Computed values

Sn_Ga with added H near the a-HfO2/a-InGa3Zn2O8 interface, 1.2 Å into the a-InGa3Zn2O8 from interface 1 / HISS (remark: one site in one model; a metastable level in HSE06; the glass itself may hold the carrier; includes a wider rearrangement of the stack; its depth differs with its charge; the same calculation in HSE06 missed its lab check) / transition level above valence band of amorphous InGa3Zn2O8 (+1/0): 3.06 eV
nitrogen on the oxygen site near the interface of a-Al2O3 on a-InGa3Zn2O8, site in the amorphous InGa3Zn2O8 film, 0.2 Å off interface 1, bonds to 1 aluminum, 1 gallium and 1 zinc / HISS (remark: one site in one model; the glass itself may hold the carrier; the same calculation in HSE06 missed its lab check) / transition level above valence band of amorphous InGa3Zn2O8 (0/-1): 3.19 eV